Formula & Symmetry & System & Theory & Result \\
\hline
AlTa$_{3}$C$_{2}$ MAX phase & - & uniaxial strain ∥ [0001]: +1% & DFT-PBEsol & N(E) within ~0.4 eV of E$_{F}$ 0.191 states/eV per atom; ΔE vs. the undeformed cell 1.129 meV/atom; uniaxial normal stress (compression negative) 3.236 GPa \\
monoclinic Ni₂CoRuGe₄ & No. 6 & +3% biaxial strain in the (001) plane, other dimensions held & DFT-PBEsol & N(E) within ~0.4 eV of E$_{F}$ 0.488 states/eV per atom; ΔE vs. the undeformed cell 27.29 meV/atom; mean biaxial stress (tension positive) 10.00 GPa \\
Mo$_{3}$TaS$_{8}$ & P$\bar{6}$m2 & -1.5% biaxial strain parallel to (0001) & revTPSS & N(E) within ~0.4 eV of E$_{F}$ 0.170 states/eV per atom \\
CrMo$_{5}$Zr$_{2}$N$_{8}$ & P2/m & at p = 6 GPa & DFT-PBEsol & N(E) within ~0.4 eV of E$_{F}$ 0.440 states/eV per atom \\